adsorbed CH3CCHCCH2 on Al-terminated RuAl(100) by rev-vdW-DF2 => net Bader charge on the adsorbate -1.57 e, work function change on adsorption (one adsorbate per 1.07 nm²) 0.65 eV, highest harmonic wavenumber of the adsorbate 3017 cm-1
CO2 adsorbed on bare α-quartz SiO2(0001) with siloxane-bridge termination, adsorbed without dissociation, 0.70/nm² by r2SCAN+rVV10 => net Bader charge on the adsorbate -0.01 e, vacuum level shift on adsorption 0.01 eV
GaEt3 adsorbed on β-Si3N4(0001) with 6.0 NH2 and 6.0 NH per nm², adsorbed without dissociation, 0.67/nm² by r2SCAN+rVV10 => net Bader charge on the adsorbate -0.12 e, vacuum level shift on adsorption 0.88 eV
CH2CHCH2 adsorbed on Ir(111) precovered with 3.7 CH3C per nm², 1.61 nm² cell by rev-vdW-DF2 => net Bader charge on the adsorbate -0.11 e, work function change on adsorption -0.23 eV, highest harmonic wavenumber of the adsorbate 3085 cm-1
adsorbed SiN on Si-terminated CoSi2(111) by rev-vdW-DF2 => net Bader charge on the adsorbate -0.92 e, work function change on adsorption (one adsorbate per 1.12 nm²) -0.08 eV, highest harmonic wavenumber of the adsorbate 1010 cm-1
CH2F2 adsorbed on Si(100)-(2×1), with one H on each dimer atom, coverage 0.85 per nm², intact by r2SCAN+rVV10 => net Bader charge on the adsorbate -0.03 e, vacuum level shift on adsorption -0.17 eV
SiMe3(NHSiMe3) adsorbed on a free monolayer of MoS2, with one top S in 16 missing, coverage 0.72 per nm², intact by r2SCAN+rVV10 => net Bader charge on the adsorbate -0.01 e, vacuum level shift on adsorption -0.02 eV
CHCHCCHCH(ads) on Mo(110) by rev-vdW-DF2 => net Bader charge on the adsorbate -1.92 e, work function change on adsorption (one adsorbate per 1.12 nm²) -0.31 eV, highest harmonic wavenumber of the adsorbate 2973 cm-1